Computed values

Int2 (Ti(OH)3-OTi(OH)3 + H3PO4, Ti–O cleavage, TiO2 cluster model, aq.), no further explicit waters, etchant at 1 mol/L, a path on which the metal first binds the new group; at this point: with the bond whole and a new group other than water on the metal | B3LYP-D4/C-PCM | Ti-O distance (bond to the leaving group): 1.827 Å